Mg8In3 (C2/m), (110) surface, 8.1 Å film / r²SCAN / mean distance to the nearest neighbour: 3.002 Å / distance between the film's outermost nuclei: 7.233 Å / shortest distance between two atoms: 2.946 Å